Computed values

With DFT-r2SCAN, we obtain for the H_i-Sr_La complex in rhombohedral LaAlO3 (charge 0, C1 symmetry, local vibrational mode: the 3rd highest of 3, a bend or wag of H across its bond to O) a share of the mode's kinetic energy (on the defect's H) of 0.89, a share of the mode's kinetic energy (on an O 0.98 Å from the defect's H) of 0.02 and an angle of the motion from the c axis (for the defect's H) of 75 degrees.
Calculations on the Si_Ga-O_As complex in ZB GaAs (charge 0, Cs symmetry, local vibrational mode: the 2nd highest of 4, an asymmetric As-Si-As stretch) with DFT-r2SCAN yield a share of the mode's kinetic energy (on the defect's Si) of 0.82, a share of the mode's kinetic energy (on an As 2.38 Å from the defect's Si, the higher in share of 2 such) of 0.06, a share of the mode's kinetic energy (on an As 2.38 Å from the defect's Si, the lower in share of 2 such) of 0.06, a share of the mode's kinetic energy (on the defect's O) of 0.04 and an angle of the motion from a ⟨110⟩ direction (for the defect's Si) of 0 degrees.
Calculations on S on Si's site in 4H-SiC (P63mc) (4H polytype, charge +2, C3v symmetry, local vibrational mode: the 2nd highest of 3, mostly of atoms other than the defect's S, 2-fold degenerate, in a phonon gap) with DFT-r2SCAN yield a share of the mode's kinetic energy (on a C 1.80 Å from the defect's S, the highest in share of 4 such) of 0.29, a share of the mode's kinetic energy (on a C 1.80 Å from the defect's S, the 2nd highest in share of 4 such) of 0.27, a share of the mode's kinetic energy (on a C 1.80 Å from the defect's S, the 3rd highest in share of 4 such) of 0.14, a share of the mode's kinetic energy (on the defect's S) of 0.08 and a share of the mode's kinetic energy (on a C 1.80 Å from the defect's S, the 4th highest in share of 4 such) of 0.03.
Calculations on the V_Ga-B_Ga complex in wurtzite GaN (charge -1, C1 symmetry, local vibrational mode: the 6th highest of 6 found about its light atoms, mostly of atoms other than the defect's B, in a phonon gap) with DFT-r2SCAN yield a share of the mode's kinetic energy (on an N 1.59 Å from the defect's B) of 0.50, a share of the mode's kinetic energy (on the defect's B) of 0.09, a share of the mode's kinetic energy (on a nearby Ga) of 0.07 and a share of the mode's kinetic energy (on an N 1.66 Å from the defect's B) of 0.06.